DFT results

formula	symmetry	case	theory	result
Sr4Bi2O9	P2_1/c	vacant strontium site, site 4e at 0.16 0.0 0.67	r2SCAN with HSE06 band edges	N_unpaired (q = +4) 0.00; N_unpaired (q = +3) 1; N_unpaired (q = +2) 0.00; N_unpaired (q = +1) 1; N_unpaired (q = 0) 0.00; N_unpaired (q = -2) 0.00
Ba3Al2P4 (1 0 1) surface	Pnma	terminated by 2 Ba, with Ba beneath	r2SCAN+rVV10	surface energy per unit area 0.69 J m-2